DFT (r2SCAN) gives Ti2FeNiIr2Al2 (P-4m2) a logarithmic derivative of the magnetic moment with respect to volume of 5.26 and a bulk modulus B of 200 GPa. DFT (r2SCAN) predicts that LaYNiIr (Amm2) has an EFG tensor eigenvalue V_zz for Ni of 4.61 ×10²¹ V/m², a (V_xx − V_yy)/V_zz at the Ni site of 0.33, an absolute value of eQV_zz/h at the nickel nucleus of 18.1 MHz and a maximum nickel nuclear quadrupole resonance (NQR) frequency of 9.19 MHz. GW (G0W0@r2SCAN) predicts that Ti2Ru3Sb2 (R3m) has a calculated VBM–CBM gap of 0.73 eV. r2SCAN + SOC predicts that ScVO2(SeO3)2 (P21/c) has a valence-band spin splitting Δ_v of 0.00 meV, a valence-band spin-splitting strength α_v of 0.00 eV Å, a spin splitting Δ_CB of 0.00 meV and a linear spin-splitting coefficient of the conduction band of 0.00 eV Å. r2SCAN+rVV10 gives defect chalcopyrite HgIn2Te4 an effective mass of electrons in the (001) plane of 0.099 m_0 and an electron effective mass along [001] of 0.16 m_0. DFT (r2SCAN) gives La3Cu2Sn2 (Immm) an average QTAIM charge of La of 1.39 e, an average QTAIM charge of Cu of -0.66 e and an average QTAIM charge of Sn of -1.41 e. r2SCAN+rVV10 predicts that La3MnS6 (Cmc21) has a partial DOS of La 5d states at E_F per eV and La atom of 0.039, a partial DOS of La 4f states at E_F per eV and La atom of 0.019, a partial DOS of Mn 3d states at E_F per eV and Mn atom of 0.68 and a partial DOS of S 3p states at E_F per eV and S atom of 0.23. DFT (r2SCAN) gives HfRhIrAl (F-43m) an interband imaginary permittivity ε″ at 3 eV of 9.0 and an interband imaginary permittivity ε″ at 5 eV of 16. DFT (r2SCAN) gives HfIr2Cu (P4/mmm) an optical reflectivity R at 450 nm of 54 %, an optical reflectivity R at 550 nm of 55 %, an optical reflectivity R at 633 nm of 56 % and an optical reflectivity R at 650 nm of 57 %. r2SCAN+rVV10 predicts that Rb2ZnNp2S6 (C2/m) has a DOS effective mass m_d* of the conduction band of 9.4 m_0, a conduction band effective density of states N_c at room temperature of 7.2e+20 per cm³, an energy difference from the first conduction band to the next with the same spin of 0.03 eV, a hole mass of 26 m_0, a hole density-of-states effective mass of 13 m_0 and an effective density of states in the valence band at room temperature of 1.2e+21 per cm³. DFT (r2SCAN) predicts that VMn2Fe5 (I4/mmm) has a width of the photon-energy range with hyperbolic dispersion of 0.00 eV and a ⟨ε_2^inter⟩ (800–2500 nm) of 45. r2SCAN+U+rVV10 predicts that CsNiScBr6 (P312) has an electron effective mass m* of 23.00 m_0. r2SCAN+U+rVV10 predicts that MoSe6ICl6 (P-1) has a m_e* at 24° from [1−10] of 2.9 m_0, an electron effective mass at 17° from the normal to the ab plane of 4.0 m_0 and a m_e* at 23° from [110] of 16 m_0. r2SCAN+U shifted to the HSE06 gap predicts that LiMnAs2O7 (P1) has a direct absorption edge (α = 1 μm⁻¹) of 3.04 eV, a calculated E_onset − E_g of 0.21 eV, a direct absorption edge (α = 10 μm⁻¹) of 4.49 eV, an absorption coefficient at 589 nm from direct transitions of 0.00 per μm and a photovoltaic efficiency limit of a 0.5 μm film from direct optical transitions of 3.3 %. r2SCAN+rVV10 gives C22H46N6S2 (P-1) a shear modulus of elasticity of 4.7 GPa, an elastic modulus of 12.7 GPa, a lateral contraction ratio ν of 0.33, a ρ_calc of 1.25 g/cm3, a bulk modulus B of 11.8 GPa and a universal anisotropy index A^U of 6.5. DFT (r2SCAN) gives Gd3Al4AmO12 (Pm) a volume per atom of 10.4 A^3/atom. DFT (r2SCAN) gives Zr2Ni2Zn (P4/mbm) an average QTAIM charge of Zr of 1.49 e, an average QTAIM charge of Ni of -1.26 e and an average QTAIM charge of Zn of -0.46 e. r2SCAN+rVV10 predicts that La8ZnBi5 (I-4) has a n(Bi 6s) per atom summed over filled states of 1.6, a barycentre of the filled part of the Bi 6s band referenced to the Fermi energy of -10.92 eV, a n(Bi 6p) per atom summed over filled states of 3.6 and a barycentre of the filled part of the Bi 6p band referenced to the Fermi energy of -2.51 eV. DFT (r2SCAN) gives EuSnSbO6 (P312) an effective density of states in the valence band at room temperature of 3.3e+20 per cm³, a separation of the two highest valence bands in the VBM spin channel of 0.02 eV and a splitting between the highest spin-up and highest spin-down valence states of 0.28 eV. r2SCAN+U predicts that Ti11O14 (P-1) has a volume per atom of 10.5 A^3/atom. DFT (r2SCAN) predicts that Cs3RbRu2O8 (P-3m1) has a net magnetic moment μ of 0.00 μ_B/atom. DFT (r2SCAN) gives TiPd9Al2 (P4/mmm) a partial DOS of Ti 3d states at E_F per eV and Ti atom of 0.64, a partial DOS of Pd 4d states at E_F per eV and Pd atom of 0.57 and a partial DOS of Al 3p states at E_F per eV and Al atom of 0.15. r2SCAN shifted to the HSE06 gap gives AgScSe2 (P212121) a calculated E_onset − E_g of 0.50 eV, a direct absorption edge (α = 10 μm⁻¹) of 2.51 eV, an absorption coefficient at 589 nm from direct transitions of 0.73 per μm and a photovoltaic efficiency limit of a 0.5 μm film from direct optical transitions of 16.5 %. DFT (r2SCAN) gives Ca3PtZn8 (R-3m) a n(Pt 5d) per atom summed over filled states of 9.4, a barycentre of the filled part of the Pt 5d band referenced to the Fermi energy of -3.36 eV, a n(Zn 3d) per atom summed over filled states of 10 and a barycentre of the filled part of the Zn 3d band referenced to the Fermi energy of -7.50 eV. DFT (r2SCAN) predicts that CaAgF3 (Pnma) has an electron effective mass m* of 0.55 m_0. DFT (r2SCAN) predicts that Y6In2Al (P-62m) has an elastic modulus c11 of 95.9 GPa, an elastic modulus c12 of 28.0 GPa, an elastic modulus c13 of 48.9 GPa, an elastic modulus c33 of 54.5 GPa and an elastic modulus c44 of 43.3 GPa. DFT (r2SCAN) predicts that La3RuGa3Ge2 (P-62m) has a volume per atom of 22.4 A^3/atom. DFT (r2SCAN) gives CrPd6Cu5 (Cmmm) a volume per atom of 13.4 A^3/atom. DFT (r2SCAN) predicts that Cu6AgZn12 (R-3) has a CIELAB lightness L* of 87, a CIE a* of 0.00, a CIELAB b* of 1 and a C*_ab of 1. DFT (r2SCAN) predicts that Hf2Ti3Fe2 (C2/m) has a nearest-neighbour bond length d(Ti–Fe) of 2.42 Å and a nearest-neighbour bond length d(Hf–Fe) of 2.61 Å. r2SCAN+rVV10 gives Rb3Pm2TmTe6 (C2/m) an electron effective mass m* of 0.50 m_0. DFT (r2SCAN) predicts that Zr2RhGe (Pmc21) has an interband imaginary permittivity ε″ at 3 eV of 16 and an interband imaginary permittivity ε″ at 5 eV of 11.